First-principles data

We ran DFT-r2SCAN on SmRu$_2$B$_2$ [Fddd] and found that its theoretical density is 8.53 g/cm^3, its energy above the convex hull of competing phases is -74 meV per atom and its density of states at the Fermi energy is 0.34 per eV per atom.